Q: What does r2SCAN give for LaAgAl [P-62m, No. 189]?
A: The ⟨V_Bader⟩(La) is 23.7 Å^3, the ⟨V_Bader⟩(Ag) is 27.3 Å^3 and the ⟨V_Bader⟩(Al) is 20.4 Å^3.

Q: What does r2SCAN give for Ca3Zn2Ga2 [Pbcm, No. 57]?
A: The ⟨V_Bader⟩(Ca) is 15.8 Å^3, the ⟨V_Bader⟩(Zn) is 25.0 Å^3 and the ⟨V_Bader⟩(Ga) is 33.2 Å^3.

Q: What does r²SCAN+rVV10 give for NaP15 [P-1, No. 2]?
A: The ⟨V_Bader⟩(Na) is 10.4 Å^3 and the ⟨V_Bader⟩(P) is 22.2 Å^3.

Task: estimate the r²SCAN+rVV10 result for C3H5N5O3Zn [Cc, No. 9].
Answer: ⟨V_Bader⟩(Zn) 11.6 Å^3, ⟨V_Bader⟩(C) 4.2 Å^3, ⟨V_Bader⟩(O) 16.5 Å^3, ⟨V_Bader⟩(N) 13.5 Å^3 and ⟨V_Bader⟩(H) 2.8 Å^3

Q: What does r2SCAN give for SrCu2InS4 [I-42m, No. 121]?
A: The ⟨V_Bader⟩(Sr) is 18.1 Å^3, the ⟨V_Bader⟩(Cu) is 15.2 Å^3, the ⟨V_Bader⟩(In) is 16.8 Å^3 and the ⟨V_Bader⟩(S) is 25.5 Å^3.

Q: What does r²SCAN+rVV10 give for AlHCl4 [C2/c]?
A: The ⟨V_Bader⟩(Al) is 4.2 Å^3, the ⟨V_Bader⟩(H) is 2.6 Å^3 and the ⟨V_Bader⟩(Cl) is 28.7 Å^3.

Q: What does r²SCAN+rVV10 give for C14H10CdN2O5 [P2/c]?
A: The ⟨V_Bader⟩(N) is 14.0 Å^3, the ⟨V_Bader⟩(H) is 5.2 Å^3, the ⟨V_Bader⟩(Cd) is 14.9 Å^3, the ⟨V_Bader⟩(C) is 9.7 Å^3 and the ⟨V_Bader⟩(O) is 16.5 Å^3.

Q: What does r2SCAN give for Cu6GeWSe8 [P6_3mc, No. 186]?
A: The ⟨V_Bader⟩(Cu) is 14.7 Å^3, the ⟨V_Bader⟩(Ge) is 16.3 Å^3, the ⟨V_Bader⟩(W) is 15.3 Å^3 and the ⟨V_Bader⟩(Se) is 28.4 Å^3.

Q: What does r2SCAN give for Sc4CuAl3 [P4/mmm, No. 123]?
A: The ⟨V_Bader⟩(Sc) is 12.4 Å^3, the ⟨V_Bader⟩(Cu) is 21.8 Å^3 and the ⟨V_Bader⟩(Al) is 26.2 Å^3.

Q: What does r2SCAN give for VMo2Cr [Fm-3m]?
A: The ⟨V_Bader⟩(V) is 10.4 Å^3, the ⟨V_Bader⟩(Mo) is 16.7 Å^3 and the ⟨V_Bader⟩(Cr) is 11.7 Å^3.

Task: estimate the r²SCAN+rVV10 result for Hf2AsSe2 [R-3m, No. 166].
Answer: ⟨V_Bader⟩(Hf) 13.5 Å^3, ⟨V_Bader⟩(As) 25.0 Å^3 and ⟨V_Bader⟩(Se) 30.9 Å^3

Task: estimate the r2SCAN result for MgPd2In6 [C2/m, No. 12].
Answer: ⟨V_Bader⟩(Mg) 5.9 Å^3, ⟨V_Bader⟩(Pd) 22.8 Å^3 and ⟨V_Bader⟩(In) 24.6 Å^3

Q: What does r²SCAN+U give for GaCrGeO6 [P4_2nm, No. 102]?
A: The ⟨V_Bader⟩(Ga) is 6.7 Å^3, the ⟨V_Bader⟩(Cr) is 6.3 Å^3, the ⟨V_Bader⟩(Ge) is 6.0 Å^3 and the ⟨V_Bader⟩(O) is 11.1 Å^3.

Task: estimate the r²SCAN+rVV10 result for CsRb2VSe4 [I-42m, No. 121].
Answer: ⟨V_Bader⟩(Cs) 38.1 Å^3, ⟨V_Bader⟩(Rb) 29.7 Å^3, ⟨V_Bader⟩(V) 11.0 Å^3 and ⟨V_Bader⟩(Se) 43.4 Å^3

Q: What does r2SCAN give for PbCd2ZnF8 [P2/m, No. 10]?
A: The ⟨V_Bader⟩(Pb) is 21.8 Å^3, the ⟨V_Bader⟩(Cd) is 14.8 Å^3, the ⟨V_Bader⟩(Zn) is 8.8 Å^3 and the ⟨V_Bader⟩(F) is 15.1 Å^3.

Task: estimate the r²SCAN+U+rVV10 result for Na2AgNiBr6 [P1, No. 1].
Answer: ⟨V_Bader⟩(Na) 9.7 Å^3, ⟨V_Bader⟩(Ag) 18.2 Å^3, ⟨V_Bader⟩(Ni) 11.3 Å^3 and ⟨V_Bader⟩(Br) 35.0 Å^3

Task: estimate the r²SCAN+rVV10 result for K7Fe4Te8 [Cc, No. 9].
Answer: ⟨V_Bader⟩(K) 23.5 Å^3, ⟨V_Bader⟩(Fe) 13.9 Å^3 and ⟨V_Bader⟩(Te) 52.0 Å^3

Task: estimate the r2SCAN result for Mg2MnRuAs2 [Ibam, No. 72].
Answer: ⟨V_Bader⟩(Mg) 6.3 Å^3, ⟨V_Bader⟩(Mn) 12.9 Å^3, ⟨V_Bader⟩(Ru) 19.6 Å^3 and ⟨V_Bader⟩(As) 28.4 Å^3

Task: estimate the r2SCAN result for ZnBeSe2 [P-4m2].
Answer: ⟨V_Bader⟩(Zn) 14.1 Å^3, ⟨V_Bader⟩(Be) 2.5 Å^3 and ⟨V_Bader⟩(Se) 31.4 Å^3

Task: estimate the r2SCAN result for LaRh6Ge3Sb [P-6m2, No. 187].
Answer: ⟨V_Bader⟩(La) 20.0 Å^3, ⟨V_Bader⟩(Rh) 17.2 Å^3, ⟨V_Bader⟩(Ge) 14.3 Å^3 and ⟨V_Bader⟩(Sb) 15.1 Å^3

Q: What does r2SCAN give for LiSrSnN [I4mm, No. 107]?
A: The ⟨V_Bader⟩(Li) is 3.8 Å^3, the ⟨V_Bader⟩(Sr) is 18.3 Å^3, the ⟨V_Bader⟩(Sn) is 37.9 Å^3 and the ⟨V_Bader⟩(N) is 19.6 Å^3.

Q: What does r²SCAN+rVV10 give for UBi2 [P4/nmm]?
A: The ⟨V_Bader⟩(U) is 24.2 Å^3 and the ⟨V_Bader⟩(Bi) is 33.4 Å^3.

Q: What does r²SCAN+rVV10 give for C13H19NO5 [P2_1, No. 4]?
A: The ⟨V_Bader⟩(C) is 8.4 Å^3, the ⟨V_Bader⟩(H) is 6.0 Å^3, the ⟨V_Bader⟩(O) is 15.8 Å^3 and the ⟨V_Bader⟩(N) is 11.1 Å^3.

Q: What does r²SCAN+rVV10 give for C24H16Cl4I2N4O4Ru2 [P-1, No. 2]?
A: The ⟨V_Bader⟩(Cl) is 31.6 Å^3.